First-principles data

At the PET-OMAD-S (machine-learned potential) level, monoclinic W₂TiRuO₈ (Pm) ((001) plane strained biaxially by +1.5%) shows an energy relative to the unstrained cell of 3.823 meV/atom and a mean in-plane stress, positive in tension of 3.561 GPa.